Calculated properties

rutile germania (space group P42/mnm), vanadium substitutional on germanium, charge 0, spin 1/2, about D2h symmetry | PBEsol on HSE06 geometries | total spin-up minus spin-down population of the Ge atoms 0.05 electrons | total spin-up minus spin-down population of the O atoms 0.01 electrons | total spin-up minus spin-down population of the V atoms 0.94 electrons
α-germanium, Hg_Ge, measured cell parameters, net charge -1, electron spin 1/2, defect symmetry close to Cs | DFT-HSE06 (remark: probably depends on the cell's size; sensitive to the k-mesh) | total spin-up minus spin-down population of the Ge atoms 0.90 electrons | total spin-up minus spin-down population of the Hg atoms 0.10 electrons